Calculated properties

| crystal | theory | energy from the start [eV] |
|---|---|---|
| Si: silicon with 2 N, 1 Si and 1 H added, in charge state +1, structure cd9c04 | PBEsol | -0.45 |